DFT results

formula, space group, method, lowest zone-center optical phonon frequency (negative if imaginary) [cm^-1], average lattice thermal conductivity at 300 K [W m-1 K-1], lattice contribution to the thermal conductivity normal to the c axis at 300 K [W m-1 K-1], c-axis κ_lat at 300 K [W m-1 K-1], "κ_l,avg (300 K, no isotope scattering) [W m-1 K-1]"
ordered Ba0.5Sr0.5Te, No. 166, r2SCAN, 78.18, 6.211, 6.157, 6.317, 6.414